We ran HSE06+D3 on Bi2Te3 (space group R3m) and found that its conduction-band effective mass is 0.11 m_e. Experiment gives Bi2Te3 (tetradymite, R-3m) an electron mass of 0.58 m_e (density-of-states).
We ran HSE on ordered LaPdSi0.5Ge1.5 (space group Amm2) and found that its E_f is -0.95 eV/atom.